DFT results

At the r2SCAN level, chlorine at the sulfur position (site 2 of 4) in ordered W₀.₇₅Mo₀.₂₅S₂ in P6̄m2 (1 in 24) (remark: doubtful: it includes the strain energy of another functional's geometry) shows a substitution energy of 1.59 eV.
At the PBEsol level, cadmium at the aluminum position (next to 9 Al and 5 Ru) in Ru₂Al₃ in I4/mmm (1 in 27) shows a substitution energy of 2.33 eV.
According to PBEsol, a substitutional antimony atom in trigonal Se in P3₂21 (1 in 27) (remark: doubtful: it includes the strain energy of another functional's geometry) has a substitution energy of -0.34 eV.
According to PET-OMat-S (machine-learned potential), arsenic at the selenium position in AgAlSSe in R3m (under +3% of biaxial strain in the (0001) plane (on the ordered crystal's own axes), 1 in 7) has a substitution energy of 0.84 eV.
According to r2SCAN+D3(BJ), strontium at the yttrium position (site 3 of 3) in Y₃Sc₄N₇ in R3m (1 in 9) has a substitution energy of 3.99 eV.
At the PBEsol level, Ca substituting for Y in YRu2Si2 in I4/mmm (1 in 5) shows a substitution energy of 1.13 eV.
According to r2SCAN, vanadium at the tantalum position in TaNbWP₃ in P3m1 (1 in 4) (remark: doubtful: it includes the strain energy of another functional's geometry) has a substitution energy of 0.37 eV.
According to MACE-MPA-0 (machine-learned potential), Bi substituting for Te (next to 3 Ge) in a sheet of GeSb2SeTe3 (1 in 12) has a substitution energy of 0.80 eV.
At the PBE level, chlorine at the selenium position (next to 3 Mo) in ordered W₀.₅Mo₀.₅Se₂ in P6̄m2 (under -1.6% of biaxial strain in the (0001) plane, 1 in 16) (remark: doubtful: it includes the strain energy of another functional's geometry) shows a substitution energy of 0.75 eV.
According to PBEsol, fluorine at the oxygen position (site 4 of 4) in Y₂TaNbO₈ in C2 (1 in 16) has a substitution energy of 0.78 eV.
According to PBE, gallium at the cadmium position (site 3 of 3) in Cd₃ZnS₂Se₂ in Pm (1 in 12) has a substitution energy of 0.79 eV.
At the PBEsol level, Ag substituting for Li in Li in Im-3m (1 in 54) shows a substitution energy of -0.42 eV.
According to PET-OMat-S (machine-learned potential), tin at the indium position (next to 2 As, 1 P and 1 Sb) in In₆SbAs₂P₃ in P31m (1 in 18) has a substitution energy of 0.31 eV.
At the PET-OMat-S+D3(BJ) (machine-learned potential) level, gallium at the silicon position in Si₂N₂O in Cmc2₁ (1 in 12) shows a substitution energy of 3.14 eV.
According to PBE+D3(BJ), chlorine at the sulfur position in Sb₂STe₂ in R3m (1 in 7) has a substitution energy of -0.20 eV.
According to r2SCAN+D3(BJ), arsenic at the nitrogen position (next to 6 Ta) in TaWN₂ in Pmm2 (1 in 12) (remark: doubtful: it includes the strain energy of another functional's geometry) has a substitution energy of 5.06 eV.
At the PBE level, Pb substituting for Bi in a sheet of BiSbS3 (1 in 4) shows a substitution energy of 0.44 eV.
According to r2SCAN, silver at the mercury position (site 1 of 2) in Hg₅In₂Te₈ in I4̄m2 (1 in 10) (remark: doubtful: it includes the strain energy of another functional's geometry) has a substitution energy of 0.59 eV.
According to PBEsol, germanium at the silicon position in stishovite (SiO₂) in P4₂/mnm (1 in 8) has a substitution energy of 3.36 eV.
At the SevenNet-0 (machine-learned potential) level, tin at the arsenic position in FeAsS in P2₁/c (1 in 12) shows a substitution energy of 0.66 eV.
According to PBE, nitrogen at the carbon position in Nb₂CAl in R3̄m (1 in 7) has a substitution energy of -0.63 eV.
According to rev-vdW-DF2, nitrogen at the sulfur position in WSTe in P6̄m2 (1 in 8) has a substitution energy of 1.67 eV.
According to SCAN, Te substituting for S in 1T-HfS2 in P-3m1 (1 in 18) (remark: doubtful: it includes the strain energy of another functional's geometry) has a substitution energy of 1.54 eV.
According to r2SCAN, Cl substituting for Se in CdIn2Se4 in P-42m (1 in 16) has a substitution energy of 0.47 eV.